Computed values

According to PBEsol, AgK2SbBr6 (space group Fm-3m) (external pressure of 2 GPa) has a volume per atom of 31.4 Å³ per atom.